We ran PBEsol on Si: silicon with 1 F and 2 Si added, structure ef6394 and found that its energy relative to the initial configuration is -0.76 eV.